[r2SCAN meta-GGA] Mn2Pt8Zn (C2/m, no. 12): mean Bader basin volume (Mn) = 9.8 Å³, mean Bader basin volume (Pt) = 16.8 Å³, mean Bader basin volume (Zn) = 10.1 Å³
[r2SCAN meta-GGA] La6CS5 (C2/m, no. 12): nearest neighbours (La–C) = 2.73 Å, nearest neighbours (La–S) = 2.93 Å
[r2SCAN meta-GGA] Sc4Co3Rh (Pmmm, no. 47): nearest neighbours (Sc–Co) = 2.71 Å, nearest neighbours (Sc–Rh) = 2.74 Å
[r2SCAN+U] BaErFe4O7 (C2, no. 5): electron mass (along b) = 9.8 m_e, electron mass (at 17° from c) = 11 m_e, electron mass (at 17° from the normal to the bc plane) = 19 m_e